(V_O + H) near the interface of β-Ga₂O₃(2̄01) with overlying amorphous Al₂O₃, 5.0 Å into the a-Al₂O₃ from interface 1 by HISS (remark: one site in one model; the passivant doesn't stay bonded at the defect; the same calculation in HSE06 missed its lab check) -> thermodynamic transition level ε(+3/+1) relative to the β-Ga₂O₃ VBM 3.87 eV
attack of F⁻(aq) that cleaves the Hf–O linkage in Hf(OSiH₃)₂(OH)–OSiH₃ (a molecular model of hafnium silicate), 3 additional explicit water molecules, 1 M etchant, pathway in which the metal first binds the incoming group by ωB97M-V/SMD//B3LYP-D4 (remark: this method missed its lab check; the metal has fewer neighbors than in many solids, so may react far more easily than its film; the metal may hold too few waters; ωB97M-V's barriers on metals are below measured ones; forms with a further bridge, which can be much lower, were left out) -> gas-phase electronic energy component of the Gibbs free energy of activation at 25 °C 59.5 kJ mol⁻¹, solvation contribution to the Gibbs free energy of activation (implicit solvent, 25 °C) 1.4 kJ mol⁻¹, ZPE part of the Gibbs barrier (25 °C) -1.2 kJ mol⁻¹, thermal enthalpy contribution to the Gibbs free energy of activation at 25 °C -2.6 kJ mol⁻¹, entropic contribution (−TΔS‡) to the Gibbs free energy of activation at 25 °C 6.2 kJ mol⁻¹
rhodium silicide (RhSi) (#62), Zn impurity, rich limits from the elemental reference phases or the onset of spontaneous vacancy formation, neglecting secondary compound phases by RPBE on r2SCAN geometries (remark: not checked against measurements) -> equilibrium activation energy for diffusion by the interstitial mechanism, relative to its most stable site (Rh-rich limit) 2.94 eV, equilibrium activation energy for diffusion by the interstitial mechanism, relative to its most stable site (Si-rich limit) 2.35 eV
W vacancy at the Si-terminated C11b WSi₂(112) surface, most stable rearrangement of the surface atoms found with 1×1 periodicity by PBEsol + transition-state theory with r2SCAN vibrations (remark: the same calculation in r2SCAN missed its lab check on pure metals' adatoms; its lowest form is Si vacancy plus W vacancy plus Si adatom; a lower path may exist; may depend on the cell's size; this form of the face wouldn't be stable in equilibrium; may not be converged with the cell's size) -> base-10 logarithm of the surface mass-transport coefficient δD in cm³ s⁻¹ in the [111̄] direction at 100 °C, stoichiometric material -85.9, base-10 logarithm of the surface mass-transport coefficient δD in cm³ s⁻¹ in the [111̄] direction at 300 °C, stoichiometric material -58.5, base-10 logarithm of the surface mass-transport coefficient δD in cm³ s⁻¹ in the [111̄] direction at 400 °C, stoichiometric material -51.0
H diffusion along the coincidence interface of Ru(0001) with N-terminated wurtzite AlN(000-1), 4:3 lattice match, 30° rotation, strains of 0.5% and 0.5% in AlN by PBEsol (remark: the same calculation in r2SCAN missed its lab check; an idealized interface) -> diffusion barrier of interstitial H along [21̄1̄0] 0.53 eV, diffusion barrier of interstitial H along [011̄0] 0.53 eV
sphalerite-type Al₀.₆₇Sc₀.₃₃N with P on 2.08% of the anion positions, 0 GPa, Al₃₂Sc₁₆PN₄₇ quasirandom supercell, single configuration by HSE06 on r2SCAN+rVV10 geometries (remark: not checked against measurements) -> valence band edge relative to the wurtzite VBM, with levels aligned at the anions -0.09 eV, conduction band minimum relative to that of the wurtzite phase, anion-aligned -0.62 eV
heavily germanium-doped GaSb (F-43m, 1.1×10²¹ dopant atoms/cm³ on 6.25% of the gallium sites), without spin-orbit coupling, r2SCAN+rVV10 cell size and shape kept as before doping, periodically spaced neutral dopants by HSE06 on r2SCAN geometries (remark: not checked against measurements) -> doping-induced shift of the lowest level of the split conduction band edge -0.324 eV, unfolding weight of the lowest-energy CBM sublevel 76 %, dopant-induced shift of the second-lowest CBM sublevel 0.297 eV, Bloch spectral weight of the next-to-lowest level of the split CB edge 20 %
aqueous [Mg(HSO4)(H2O)5]⁺, octahedral, singlet, ligand bound by 1 sulfuryl O, protonated at sulfuryl O; ligand, in any protonation state: sulfate by B3LYP-D4/C-PCM with no outer waters -> sulfuryl O–Mg bond distance 2.079 Å, shortest Mg–O(aqua) bond length 2.071 Å, longest Mg–water bond distance 2.149 Å
diamond cubic silicon (#227), Se_Si–Niᵢ complex, charge 0, atom: Ni with 6 Si at 2.26 to 2.43 Å, part of the defect by PBEsol ΔSCF on r2SCAN geometries (remark: such values missed their lab check, which had only other elements; one k-point can split like atoms by about 0.3 eV) -> Ni 2p core-level binding energy shift relative to interstitial Ni in charge state 0 0.00 eV
Sn in hcp Ru at the symmetric tilt grain boundary with boundary plane (101̄3) and rotation axis [12̄10], one solute per 0.67 nm² of boundary area by r²SCAN (remark: only its sign was checked against measurements; the host has moments that may be an artifact) -> Rice-Wang change in work of separation per solute atom, solute at its most stable site on either fracture surface (negative if embrittling) -2.08 eV, W_sep(segregated) − W_sep(clean), solute at the lowest-energy site on either fracture surface -0.50 J/m²
tungsten carbide (WC) (#187), Os diffusion via vacancies, C-site substitutional–vacancy pair, vacancy also on the C site by r²SCAN -> QTAIM charge of Os in the ground-state configuration -0.58 e, Os magnetic moment in the lowest-energy configuration 0 Bohr magnetons, defect relaxation volume in the ground state 12.5 Å3, minimum Os-W distance in the ground state 2.39 Å, minimum Os-C distance in the ground state 2.39 Å
initially clean Mo(110) surface with N at a coverage of 4.8 × 10¹⁴ cm⁻², recoil ejection of N from the surface, T = 0 K, cell area A = 0.84 nm², E_recoil = 7.613 eV, outward and ⊥ surface, outermost N bound to 3 substrate Mo atoms, single trajectory by r2SCAN molecular dynamics -> restoring force on the nitrogen atom at t = 5.48 fs 5.97 eV/Å, restoring force on the nitrogen atom at t = 12.61 fs 5.98 eV/Å, restoring force on the nitrogen atom at t = 23.8 fs 1.56 eV/Å, restoring force on the nitrogen atom at t = 39.74 fs 0.64 eV/Å, restoring force on the nitrogen atom at t = 59.39 fs 0.28 eV/Å
α-cristobalite SiO₂(101) surface with a single-silanol density of 4.9 nm⁻², reaction O-Ni(iPr-amd)* + H2 → O-NiH* + HiPr-amd (co-reactant's ligand exchange; following O-H* + Ni(iPr-amd)2 → O-Ni(iPr-amd)* + HiPr-amd; the grafted Ni is bonded to one O and one OH of the surface; iPr-amd = N,N'-diisopropylacetamidinato), 1.63 nm² surface cell by ωB97M-V//r2SCAN+rVV10 (remark: r2SCAN+rVV10 missed its lab check on barriers; a spin crossing wasn't calculated; the reference surface isn't in its lowest form; the reference surface relaxed to a lower form; the saddle may be that of another motion; the surface has already gained unpaired spins) -> activation energy with respect to the adsorbed reactant 1.05 eV
amorphous In-Ga-Zn oxide (In:Ga:Zn = 5:1:3), Zn atom (bonded to 4 O; 2.97 Å from the defect) at an O vacancy (charge 0; the missing O was bonded to 3 In and 1 Zn; nearest metals Zn at 1.7 Å, In at 2.0 Å, In at 2.2 Å, In at 2.8 Å and Zn at 3.0 Å) by r²SCAN (remark: not checked against measurements; a learned potential made the glass; it may ionize in a larger cell; with the core hole its sign may differ) -> initial-state chemical shift of the Zn 1s binding energy from its mean in the defect-free film 0.18 eV, initial-state contribution to the Zn 1s binding energy shift, referenced to the same atom with no defect present -0.02 eV
wurtzite gallium nitride (#186), Fe_Ga–Nᵢ complex, charge +1, spin 5/2, about C1 symmetry, nucleus: Fe with 5 N at 1.90 to 2.03 Å, part of the defect and with the most spin by HSE06 (remark: transition-metal guests' couplings missed their lab check; a state with opposed spins is lower; not HSE06's ground state; the orbital term is left out, and may be large) -> principal component of the ⁵⁷Fe hyperfine tensor (smallest in absolute value) -7.47 MHz, principal value of A(⁵⁷Fe) with the middle absolute value -12.2 MHz, largest-magnitude principal value of the ⁵⁷Fe hyperfine tensor -15.2 MHz, core-electron contribution to the iron-57 contact hyperfine constant -24.6 MHz
monoclinic zirconia (#14), Sr_Zr, total magnetization (μB): 0 for q = 0, 1 for q = -1, metastable minimum for q = 0 by r²SCAN (remark: one charge is never the lowest (negative U); such values missed their lab check) -> effective vibrational quantum ħΩ at charge 0 along the generalized coordinate Q between charge states 0 and -1 52 meV, effective vibrational quantum ħΩ at charge -1 along the generalized coordinate Q between charge states 0 and -1 33 meV
tungsten mononitride (WN) (#221), La diffusing interstitially by r²SCAN (remark: not checked against measurements; a lower resting form isn't counted; a structure wasn't relaxed in its final electronic state; a lower path may be missing) -> migration energy for three-dimensional diffusion 5.78 eV, formation energy of the highest transition state for La migration, referenced to bulk La 9.50 eV
tungsten (W) (#223), Si_W, energetically preferred site among the inequivalent ones by optB86b-vdW on r2SCAN geometries (remark: not checked against measurements) -> solution energy of Si relative to bulk Si 0.19 eV
Nb₂O₅ with an amorphous structure, reaction Nb-O + H2 → Nb-H + H-O of one molecule with one Nb-O bond, site selected as typical, Nb–O distance 1.89 Å, first shell of 7 O for the attacked Nb and 2 Nb for the leaving O, Nb–O–Nb = 139° by PBE0-D3(BJ) on r2SCAN+rVV10 geometries (remark: a learned potential made the glass) -> calculated electronic gap of the cell at k = 0 before the gas molecule enters 4.86 eV, calculated Γ-point electronic gap of the cell in the initial state (molecule in place, not yet reacted) 4.86 eV
clean wurtzite ZnO(101̄0), surface Zn atom (bonded to 3 O, and to Cl of the adsorbate; level with the adsorbate-free surface's top heavy atom; Zn-O 1.89 to 2.00 Å, Zn-adsorbate Cl 2.46 Å) beside reacted HCl (split into Cl (on Zn) and H (on O)), adsorbed at an areal density of 0.75/nm² by PBEsol ΔSCF on r2SCAN+rVV10 geometries (remark: its lab check passed, but had no case like this; its calibration, in a metal, may not carry over; other products may be lower) -> Zn 2p3/2 binding energy (referenced to the vacuum level of the adsorbate-free surface, calibrated to one measured line) 1026.37 eV
(110)-oriented NiF₂ surface, reaction Ni(NH3)* + 2 F* → Ni vacancy + NiF2(NH3)(g) at a top Ni atom (originally bonded to 5 F), 1.20 nm² surface cell by ωB97M-V//r2SCAN+rVV10 (remark: not checked against measurements) -> etch product desorption energy 6.10 eV
initially bare (100) surface of ZrN after N→O exchange of 4.8 per nm², 0.84 nm² surface cell by r2SCAN+rVV10 -> WF 2.67 eV, change in work function from the unmodified surface 0.38 eV
β-Si3N4(0001) with 6.0 NH2 and 6.0 NH per nm², etch step (*N)2(*NH)Si(OCH3) + HF(g) + H2O(g) → (*N)2(*NH)SiF + CH3OH(g) + H2O(g) (HF replacing OCH3, with H2O as the proton's relay), 1.50 nm² cell by RPBE//r2SCAN+rVV10 (remark: r2SCAN+rVV10 missed its lab check on barriers; a lower path may exist; a proton is already shared or passed in the adsorbed state) -> reaction barrier measured from the adsorbed initial state 2.09 eV
hydroxylated α-Al₂O₃(0001), with 15.3 bridging OH per nm², reaction O-H* + (O)2Zr(NMe2)2* → (O)3Zr(NMe2)* + HNMe2 (later ligand exchange; following O-H* + Zr(NMe2)4 → O-Zr(NMe2)3* + HNMe2 and then O-H* + O-Zr(NMe2)3* → (O)2Zr(NMe2)2* + HNMe2; the grafted Zr is bonded to two O and one OH of the surface), 1.37 nm² supercell by r2SCAN+rVV10 -> calculated HOMO–LUMO gap of the thin slab before reaction (including surface states) 3.45 eV, calculated band gap of the thin slab at the transition state (surface states included) 3.78 eV, calculated band gap of the thin slab after the reaction step (surface states included, any gas-phase product removed) 3.86 eV